Al2SbAs (P-4m2), Ba on Al's site, an ordered alloy by r²SCAN+rVV10 -> QTAIM charge of the Ba atom with the defect in the +1 charge state 1.29 e, QTAIM charge of the Ba atom with the defect in the 0 charge state 1.28 e, QTAIM charge of the Ba atom with the defect in the -1 charge state 1.27 e
(111) BaF2, top Ba atom (originally bonded to 7 F) carrying 1 NH3, 1.48 nm² cell by r²SCAN+rVV10 -> atoms-in-molecules (AIM) Bader charge of Ba 1.71 e, sum of the Bader charges of the ligands 0.02 e, outward displacement Δz of the barium atom 0.06 Å, shortest barium–surface bond length 2.65 Å, remaining surface coordination of the Ba atom, ligands excluded 7